First-principles data

Calculations on InGe2SbTe5 [P3m1] with r²SCAN+rVV10 yield a net magnetic moment of 0.00 μB per atom.